DFT results

Crystal, Space group, System, Theory, Remark, Result
amorphous GeSe, -, "one H2O molecule, at one cell's lowest site, centred 1.11 Å from the nearest atom of the undisturbed glass, closest contact O to Ge 2.00 Å", PBE0-D3(BJ) on r²SCAN+rVV10 geometries, not checked against measurements; a learned potential made the glass, "solution energy (relative to the free gas, negative if bound) -0.52 eV"
"Si₂Cl₆(ad) → 2 SiCl₃(ad) on Si-terminated NbSi₂(101̄2), precovered with 5.2 Br per nm²", -, A = 1.53 nm², rev-vdW-DF2, "this method missed its lab check on clean surfaces' barriers; the surface itself rearranges; the barrier may be too low, as DFT didn't follow the whole path", activation barrier relative to the adsorbed reactant 1.52 eV
wurtzite aluminium nitride, P6₃mc, "palladium-for-aluminum substitution (PdAl), charge -2, spin 1/2, about Cs symmetry, nucleus: N with 3 Al at 1.82 Å and 1 Pd at 2.15 Å, 2.15 Å from the atom with the most spin", HSE, -, isotropic hyperfine parameter A_iso of ¹⁴N 13.7 MHz; dipolar hyperfine coupling T of ¹⁴N (A∥ = A_iso + 2T) 5.42 MHz; CQ(¹⁴N) 1.43 MHz; asymmetry of the EFG tensor 0.01; spin density integrated over the atom's Voronoi cell 0.102 electrons; s contribution to the site's PAW-sphere spin magnetisation 0.006 electrons
"three-coordinated Si defect (2 × Si, 1 × O neighbors) near the interface of Si(001) with HfO₂", -, "0.6 Å into the Si from interface 2, the lower (001) face of Si against HfO2, total charge 0, reaction: among the atoms of Si-F + H2O, a step that breaks Si-F, Hf-O, O-Hf, Hf-O and O-H and forms Si-O, O-Hf, O-H, Hf-F and Hf-O", HSE06 + transition-state theory with a kT/h prefactor, "one path at one site in one model; a more direct path may be much lower; an end point may not be fully relaxed; more than one step, with one saddle converged; not checked against measurements", log10(kf/s⁻¹) with zero-point energy correction at 125 °C -9.9; log10(kf/s⁻¹) with zero-point energy correction at 400 °C -0.4
HfZrO4, Pc, "Si on Hf's site next to interstitial O, polar orthorhombic phase, Hf and Zr in alternate (001) planes, charge +1, spin 1/2, about C1 symmetry, nucleus: O with 2 Zr at 2.11 to 2.29 Å and 2 Hf at 2.16 to 2.27 Å, 3.51 Å from the atom with the most spin", HSE, this charge is never the stable one, p-projected spin magnetization within the atom's PAW sphere 0.022 electrons
amorphous Ga-Zn-O with Ga:Zn = 1:1, -, "O atom (bonded to 1 Ga and 2 Zn; to 1 Ga and 3 Zn without the defect; 3.89 Å from the defect) at interstitial H (charge -1; as a hydroxyl; nearest metals Zn at 2.4 Å, Zn at 2.5 Å, Ga at 2.6 Å, Ga at 2.7 Å and Zn at 2.7 Å)", r²SCAN, such values missed their lab check; a learned potential made the glass; metals trap two of the electrons; includes a lasting rearrangement of the glass, ¹⁷O quadrupolar coupling constant C_Q 4.42 MHz; asymmetry ηQ of the quadrupole coupling tensor 0.79
alpha-germanium, -, "gallium at a substitutional site next to sulfur at a substitutional site (GaGe–SGe), total magnetic moment 0 μB for q = +1 and 1 μB for q = 0", HSE, depends on the cell's size, (1+/0) donor level above the valence band 0.59 eV; (1+/0) donor level below the conduction band 0.21 eV
Ta(N(CH₃)₂)4(NH₂)(ads) → Ta(N(CH₃)₂)3(NH₂)(ads) + N(CH₃)₂(ads) on the N-terminated ε-TaN(101̄1) surface, -, -, harmonic transition-state theory on rev-vdW-DF2, this method missed its lab check on barriers, log10(kf/s⁻¹) at 200 °C 6.7; log10(kf/s⁻¹) at 300 °C 7.7; log10(kf/s⁻¹) at 400 °C 8.5; base-10 logarithm of the per-site reverse rate constant in s⁻¹ at 300 °C and unit coverages -12.0
Si(100)-(2×1)-H phase with all dimers doubly occupied as H–Si–Si–H, -, "gain peak (mostly the antisymmetric C-H stretch of CH3 bonded to N) in the infrared difference spectrum (after less before, reacting groups only, field normal to the surface, 20 cm-1 line width) of the step Si-H* + Mo(NtBu)2(NMe2)2 → Si-Mo(NtBu)2(NMe2)* + HNMe2, simulation cell of 1.2 nm²", r²SCAN+rVV10, not checked against measurements; the product may have lower forms, ΔIIR gained per cell (equal-height single line) 50 km/mol
"InMe3 adsorbed on fluorinated α-Al2O3(0001), with 5.1 terminal F and 5.1 bridging F per nm²", -, 0.73 intact molecules per nm², rev-vdW-DF2//r²SCAN+rVV10, "not checked against measurements; partly dissociated, with a bond stretched by over 18%; at best metastable, as a reacted form is lower in r2SCAN+rVV10; a bond of the surface opens", adsorption energy (negative if bound) -1.22 eV
single oxygen adatom supported on monolayer PtS₂ in the 1T phase, -, -, r²SCAN+rVV10, -, "nearest-neighbour distance to S at the preferred adsorption site 1.47 angstrom; elevation above the unadsorbed surface's outermost atom at the energetically lowest site 1.36 angstrom; q_Bader at the most stable adsorption site -1.21 e; abs(ms) of the adatom from Hirshfeld partitioning, lowest-energy adsorption site 0.00 μB"
wurtzite GaN, P63mc, "F on N's site next to Zn on Ga's site, charge 0, spin 1/2, about C1 symmetry, nucleus: Ga with 4 N at 1.94 to 1.95 Å, 3.16 Å from the atom with the most spin", DD-PBE0 on HSE06 geometries, this charge is never the stable one; the isotropic part lacks core polarization, A_iso(⁶⁹Ga) 79.9 MHz; axial hyperfine coupling constant b of ⁶⁹Ga (with A∥ = a + 2b) 3.22 MHz
gallium monophosphide (GaP), F4̄3m, "substitutional Ni on the Ga site at the P-core undissociated 60° dislocation, Burgers vector 1/2⟨110⟩, line along ⟨110⟩, glide plane (111), core structure: glide set, with a 5/7 ring and a single period, one defect per 15.4 Å of line", r²SCAN, -, "nearest-neighbor distance of Ni in bulk, q = -1 2.27 angstrom; Löwdin atomic charge on Ni in the bulk (q = -1) 0.83 e; Hirshfeld magnetic moment of Ni in the bulk in charge state -1 1.23 μB"
amorphous In-Zn-O with In:Zn = 1:2, -, "In atom (bonded to 5 O; 3.90 Å from the defect) at an O vacancy holding two H (charge +2; as one H on metal and a hydroxyl; the missing O was bonded to 2 In and 1 Zn; nearest metals Zn at 1.9 Å, In at 2.0 Å, In at 2.0 Å, In at 3.2 Å and Zn at 3.9 Å)", r²SCAN, "such values missed their lab check, which had only other elements; a learned potential made the glass", nuclear quadrupole interaction constant C_Q(¹¹⁵In) 143 MHz; asymmetry ηQ of the quadrupole coupling tensor 0.87
single Ti adatom on a free-standing 2H-WS₂ monolayer biaxially strained by −2% (compressive), -, -, rev-vdW-DF2, such values missed their lab check, (2+/1+) double donor level above the valence band -0.25 eV; (2+/1+) double donor level below the conduction band 2.12 eV; ε(+2/+1) − E_vac -6.09 eV
"Si₀.₅Ge₀.₅(100)-(2×1) surface, each dimer atom capped by one H", -, "etch step F2(g) → F (on a further Si) + F (on its neighbour Si), with the surface's Si-Si and Ge-Si parted (the first reaction of F2 near the Ge-Si back bond of (*Si)2(*SiH)GeH), near the site: one Si atom starts bonded to Si at 2.36, Si at 2.36, Si at 2.39, Ge at 2.41 Å, 1.22 nm² cell", r²SCAN+rVV10, not checked against measurements; one random arrangement of the alloy, ΔE_rxn (separated reactants → product) -5.34 eV